rev-vdW-DF2 run on RuCl(CO)(a) → RuCl(a) + CO(a), RuAl(110), Al/Ru termination (remark: the barrier may be too low, as DFT didn't follow the whole path; an earlier saddle may be higher) finished: stretched Ru-C bond length in the TS geometry (bond breaking) = 2.66 angstrom, ν‡ (magnitude of the imaginary frequency, fixed slab) = 47 cm⁻¹, net adsorbate charge at the transition state from Bader analysis = -1.03 e, change in forward activation energy on including zero-point energy = 0.00 eV
G0W0@ωB97X-D3(BJ)//ωB97X-D3(BJ) run on gaseous PtO, name: platinum monoxide (remark: not checked against measurements) finished: BE of occupied level 1 (levels counted from the highest, degeneracies grouped) = 9.4 eV, BE of occupied level 2 (levels counted from the highest, degeneracies grouped) = 9.8 eV, BE of occupied level 3 (levels counted from the highest, degeneracies grouped) = 10.3 eV, BE of occupied level 4 (levels counted from the highest, degeneracies grouped) = 10.6 eV, BE of occupied level 5 (levels counted from the highest, degeneracies grouped) = 11.0 eV, BE of occupied level 6 (levels counted from the highest, degeneracies grouped) = 12.7 eV
rev-vdW-DF2 run on SiCl adsorbed on Ni-terminated δ-Ni2Si(100) (axes b < a < c) precovered with 15.3 Si per nm², 1.05 nm² cell (remark: this method missed its lab check on clean surfaces; the surface itself rearranges) finished: formation energy taking SiH4(g), HCl(g) and H2(g) as reference states = -1.11 eV, coverage-induced change in adsorption energy from the clean surface (positive if weaker) = 0.64 eV
PBE0-D3(BJ)/SMD//B3LYP-D4 run on HCl attack on an AlCl2(H2O)-PH2 cluster representing AlP with Al–P bond rupture in aqueous medium, 3 further explicit waters, etchant at 1 mol/L, its parts already together, a path on which the metal first binds the new group (remark: this method missed its lab check; includes the metal's uptake of water; the metal may hold too few waters) finished: Gibbs free energy of the reactant complex relative to the separated reactants at 25 °C = -3.0 kJ mol⁻¹, G_rel of the first TS (H transfer) at 25 °C, referenced to the free reactants = 6.0 kJ mol⁻¹, Gibbs energy of the first intermediate relative to the separated reactants, with the bond whole and no new group other than water on the metal, 25 °C = -85.9 kJ mol⁻¹, G(TS2) − ΣG(isolated reactants) for the Al–Cl bond-forming step at 25 °C = -35.4 kJ mol⁻¹, Gibbs free energy change at 25 °C from the separated reactants to the second intermediate, with the bond intact and a new non-water ligand on the metal center = -63.6 kJ mol⁻¹, free energy of the third transition state (Al-P bond breaking) with respect to the isolated reactants at 25 °C = -57.8 kJ mol⁻¹